With PBEsol, we obtain for BaSrSnPbO6 (No. 25) a near-Fermi-level density of states (DOS, window half-width ≈ 0.2 eV) of 0.059 states/eV per atom.
With LDA, we obtain for VMoSe3Te (P3m1) (on the lattice of WMoSe3Te) a near-Fermi-level density of states (DOS, window half-width ≈ 0.2 eV) of 0.455 states/eV per atom, a near-EF spin polarization of -22.30 % and a largest on-site spin moment of 0.604 Bohr magnetons.
Calculations on NaYBi (I4/mmm) (-4.5% biaxial strain in the (001) plane) with revPBE yield a near-Fermi-level density of states (DOS, window half-width ≈ 0.2 eV) of 0.570 states/eV per atom, a total energy per atom referenced to zero strain of 42.92 meV/atom and a ⟨σ∥⟩ (tension positive) of -5.123 GPa.
Calculations on Bi2TiAlO6 (P4/mmm) with r2SCAN yield a near-Fermi-level density of states (DOS, window half-width ≈ 0.2 eV) of 0.290 states/eV per atom.
With PW91, we obtain for Pt3In5Al (No. 156) a near-Fermi-level density of states (DOS, window half-width ≈ 0.2 eV) of 0.375 states/eV per atom.
With PBEsol, we obtain for FeB-type titanium monosilicide (+3% uniaxial strain parallel to [010]) a near-Fermi-level density of states (DOS, window half-width ≈ 0.2 eV) of 0.296 states/eV per atom, a total energy per atom referenced to zero strain of 8.525 meV/atom and a tension-positive uniaxial stress of 6.229 GPa.
With LAK, we obtain for Ta2Nb2WB5 (R-3m) (on the lattice of Ta2Nb2WC5) a near-Fermi-level density of states (DOS, window half-width ≈ 0.2 eV) of 0.210 states/eV per atom.
With PBE, we obtain for FeCoNi2 (No. 216) a near-Fermi-level density of states (DOS, window half-width ≈ 0.2 eV) of 1.093 states/eV per atom, an average Fermi velocity of 2.293 10⁵ m/s, a near-EF spin polarization of -68.02 % and a largest on-site spin moment of 2.652 Bohr magnetons.
Calculations on A15 Mo3Ga (No. 223) (+1.5% uniaxial strain parallel to [001]) with rSCAN yield a near-Fermi-level density of states (DOS, window half-width ≈ 0.2 eV) of 0.434 states/eV per atom.
Calculations on MnCoPd3Fe3 (P-4m2) with LDA yield a near-Fermi-level density of states (DOS, window half-width ≈ 0.2 eV) of 0.880 states/eV per atom, a near-EF spin polarization of -49.86 % and a largest on-site spin moment of 3.447 Bohr magnetons.
With LDA, we obtain for ScGe2GaTe5 (P3m1) a near-Fermi-level density of states (DOS, window half-width ≈ 0.2 eV) of 0.376 states/eV per atom.
Calculations on EuZn2Sb2 (P-3m1) (at 6 GPa) with RPBE (remark: doubtful) yield a near-Fermi-level density of states (DOS, window half-width ≈ 0.2 eV) of 0.080 states/eV per atom and a near-EF spin polarization of 48.57 %.
Calculations on Ag3Pt (No. 221) ((001) in-plane biaxial strain of +1.5%) with PBEsol (remark: doubtful) yield a near-Fermi-level density of states (DOS, window half-width ≈ 0.2 eV) of 0.289 states/eV per atom.
With PBEsol, we obtain for HfZrV2Si4 (Pmm2) a near-Fermi-level density of states (DOS, window half-width ≈ 0.2 eV) of 0.500 states/eV per atom.
With revPBE, we obtain for GaTaCGe (No. 160) a near-Fermi-level density of states (DOS, window half-width ≈ 0.2 eV) of 0.384 states/eV per atom and an average Fermi velocity of 6.840 10⁵ m/s.
Calculations on Ba3C (P63/mcm) (-0.5% biaxial strain in the (0001) plane) with RPBE yield a near-Fermi-level density of states (DOS, window half-width ≈ 0.2 eV) of 0.714 states/eV per atom, a total energy per atom referenced to zero strain of 0.209 meV/atom and a ⟨σ∥⟩ (tension positive) of -0.163 GPa.
Calculations on InAlNSb (No. 8) ((010) in-plane biaxial strain of +2%) with PBEsol yield a near-Fermi-level density of states (DOS, window half-width ≈ 0.2 eV) of 0.235 states/eV per atom.
Calculations on Mg2Pb3As3 (No. 99) with r2SCAN+rVV10 (remark: doubtful) yield a near-Fermi-level density of states (DOS, window half-width ≈ 0.2 eV) of 0.429 states/eV per atom.
With r2SCAN, we obtain for CrMoO6 (No. 123) (pressurized to 7.5 GPa) a near-Fermi-level density of states (DOS, window half-width ≈ 0.2 eV) of 0.416 states/eV per atom.
Calculations on PtAgCu3 (Cm) with PBE yield a near-Fermi-level density of states (DOS, window half-width ≈ 0.2 eV) of 0.338 states/eV per atom.
Calculations on LuIn2Ga (No. 123) with LDA (VWN) yield a near-Fermi-level density of states (DOS, window half-width ≈ 0.2 eV) of 0.397 states/eV per atom and an average Fermi velocity of 7.454 10⁵ m/s.
With PBEsol, we obtain for Hf2S (P63/mmc) (at 12 GPa) (remark: doubtful: the average over energy may be far from the value at the Fermi level itself, and can even change the other way) a near-Fermi-level density of states (DOS, window half-width ≈ 0.2 eV) of 0.407 states/eV per atom.
With PBEsol, we obtain for Ru2FeSn (No. 225) a near-Fermi-level density of states (DOS, window half-width ≈ 0.2 eV) of 0.595 states/eV per atom, an average Fermi velocity of 3.596 10⁵ m/s, a near-EF spin polarization of 56.80 %, a G_Hill of 96.53 GPa, an aggregate Young's modulus Y (VRH) of 253.3 GPa and an elastic constant C11 of 320.3 GPa.
With PBEsol, we obtain for MnFe2Ni3 (No. 47) ((100) in-plane biaxial strain of -2.4%) a near-Fermi-level density of states (DOS, window half-width ≈ 0.2 eV) of 1.084 states/eV per atom, a near-EF spin polarization of 25.92 %, a largest on-site spin moment of 2.346 Bohr magnetons and a ⟨σ∥⟩ (tension positive) of -11.18 GPa.
With PBE, we obtain for FeCoPdNi (Pmmm) (+1.5% biaxial strain in the (100) plane) a near-Fermi-level density of states (DOS, window half-width ≈ 0.2 eV) of 0.680 states/eV per atom, a near-EF spin polarization of -54.07 % and a largest on-site spin moment of 2.852 Bohr magnetons.
With PBEsol, we obtain for Y2Re4SiGeC2 (No. 38) a near-Fermi-level density of states (DOS, window half-width ≈ 0.2 eV) of 0.498 states/eV per atom.
Calculations on CuSn4 (No. 68) ((010) in-plane biaxial strain of +1.5%) with PBEsol (remark: doubtful) yield a near-Fermi-level density of states (DOS, window half-width ≈ 0.2 eV) of 0.470 states/eV per atom and a total energy per atom referenced to zero strain of 4.104 meV/atom.
Calculations on ZrSnS4 (No. 12) with PBE yield a near-Fermi-level density of states (DOS, window half-width ≈ 0.2 eV) of 0.102 states/eV per atom.
Calculations on MnCu5 (P2/m) with PBE yield a near-Fermi-level density of states (DOS, window half-width ≈ 0.2 eV) of 0.463 states/eV per atom, a near-EF spin polarization of -34.58 % and a largest on-site spin moment of 3.374 Bohr magnetons.
Calculations on Ni3Sn2Bi2 (Cm) (-3% biaxial strain in the (010) plane) with PBEsol (remark: doubtful: the k-mesh, or the interpolation on it, may be too coarse) yield a near-Fermi-level density of states (DOS, window half-width ≈ 0.2 eV) of 0.425 states/eV per atom.
Calculations on Na2F3 (No. 167) with r2SCAN yield a near-Fermi-level density of states (DOS, window half-width ≈ 0.2 eV) of 1.825 states/eV per atom.
With PBEsol, we obtain for VHI (No. 194) (pressurized to 2 GPa) a near-Fermi-level density of states (DOS, window half-width ≈ 0.2 eV) of 1.175 states/eV per atom, a near-EF spin polarization of 100 % and a largest on-site spin moment of 2.734 Bohr magnetons.